First-principles data

1. YIr2Al2 (space group I4/mmm, No. 139): r²SCAN states at the Fermi level per eV per atom of its element (Y 4d) 0.46, states at the Fermi level per eV per atom of its element (Ir 5d) 0.40, states at the Fermi level per eV per atom of its element (Al 3p) 0.31